According to r2SCAN, Ta4CP3 (Pm-3m, No. 221) (remark: doubtful: it includes the strain energy of another functional's geometry) has an energy of mixing from TaC and TaP in the Fm-3m structure of 237.6 meV/atom.